Computed values

When a 3-layer stack of BN in Ab Bc Ab stacking (site letters run upward, cations lowercase and anions uppercase, external field D/ε0 measured along the upward surface normal, nuclei fixed) is calculated with HSE06 on r²SCAN+rVV10 geometries (remark: not checked against measurements), the calculated bandgap (applied E-field = 0 V/nm) is 5.712 eV.